Simulation summary

Al3Cu2 (R-3m), (10-11) surface plane, 7.3 Å film
functional: r2SCAN
remark: doubtful: it includes the strain energy of another functional's geometry
γ_surf: 1.15 J m⁻²

Hf2SSe3 (P3m1), neutral Se_S defect, under -2% of biaxial strain in the (0001) plane, 24-atom cell, from the pure elements
functional: PBE+D3(BJ)
formation enthalpy: 0.58 eV

NiPtGe2 (P21/m), (0 1 0) surface plane, 7.2 Å film
functional: PBEsol
calculated band-gap energy: 0.00 eV

CaSr3, (111) film, about 14 Å thick, with Y for the outermost Ca
functional: PBE
mean nearest-neighbour distance: 3.961 Å
thickness t measured between outermost atomic centres: 10.12 Å
first-neighbor distance from a substitutional site to the film's host atoms: 3.830 Å

TiGeSb (P4/nmm), (1 0 0) surface plane, 7.4 Å film
functional: PBE
remark: doubtful: it includes the strain energy of another functional's geometry
γ_surf: 1.17 J m⁻²

MoCoSi4 (Cmmm)
functional: LDA
magnetic moment: 0.00 Bohr magnetons per atom

Zr3CN (R3c), S_N defect, 1 in 6
functional: r2SCAN
remark: doubtful: it includes the strain energy of another functional's geometry
substitutional energy: 0.78 eV

Ag3Na2Cl5 (C2/m), (0 1 0) surface plane, 3.9 Å film
functional: PBEsol
electron affinity (EA): 2.99 eV

InCsI2 (P-3m1), (10-10) surface plane, 13.4 Å film
functional: PET-OMAD-S (machine-learned potential)
γ_surf: 0.08 J m⁻²

B2 GaCo (Pm-3m), (1 1 0) surface plane, 8.1 Å film
functional: PBEsol
electron work function: 4.93 eV

ZrS (P63/mmc), (10-10) surface plane, 8.7 Å film
functional: LDA
electron work function: 3.88 eV

MoW2S4Se2 (Cm)
functional: PET-MAD-S 1.6+D3(BJ) (machine-learned potential)
lowest optical-branch frequency at the BZ center (negative for an imaginary mode): 103.0 cm-1

FeCo (Cmmm), (1 0 0) surface plane, 5.6 Å film
functional: PBEsol
remark: doubtful
near-EF spin polarization: -66.57 %

VNbTi2O8 (P1), Co_Ti defect (site 2 of 2), 1 in 6
functional: LDA
substitutional energy: 5.89 eV

SnGe4 (Cm), As substituting for Sn (site 2 of 2), 1 in 6
functional: PET-OMAD-S (machine-learned potential)
substitutional energy: 0.15 eV

InP, slab model of the (110) surface, about 12 Å thick, with As for the outermost P
functional: BLYP+D3(BJ)
electron affinity (EA): 3.42 eV

Al2NP (P3m1), under +1% of biaxial strain in the (0001) plane (on the ordered crystal's own axes)
functional: HSE06
calculated maximum bandgap in the neighbourhood of the Fermi energy: 0.265 eV
calculated gap between the highest occupied and lowest unoccupied levels: 0.265 eV

InSc3N4 (C2/m), (0 1 0) surface plane, 8.1 Å film
functional: PET-OMat-S+D3(BJ) (machine-learned potential)
γ_surf: 2.86 J m⁻²

1T-HfS2 (P-3m1), As_S defect, under -1% of biaxial strain in the (0001) plane, 1 in 18
functional: PBE+D3(BJ)
remark: doubtful
M_tot per cell: 0.331 μ_B
highest spin moment of any atom: 0.071 μ_B

Fe2SeTe (P-6m2)
functional: PET-OMat-S (machine-learned potential)
lowest optical-branch frequency at the BZ center (negative for an imaginary mode): 83.34 cm-1

Mg2ZnO3 (C2/m)
functional: HSE06@PBE
calculated band-gap energy: 4.65 eV

As2Sb2SeTeS4, freestanding sheet
functional: PBEsol
remark: doubtful
E_vac − E_VBM: 5.43 eV

GaIn3P4 (Amm2), As_P defect (next to 2 Ga and 2 In), under +2.25% of biaxial strain in the (001) plane, 1 in 16
functional: PBEsol
cell parameter a: 4.170 Å
lattice constant b: 8.345 Å
unit-cell parameter c: 11.32 Å
average nearest-neighbor distance at the 4-coordinate dopant site: 2.584 Å
relative change in volume per atom: 0.486 %

AgMg2 (I4/mmm), (0 0 1) surface plane, 20.2 Å film
functional: r2SCAN+D3(BJ)
electron work function: 3.28 eV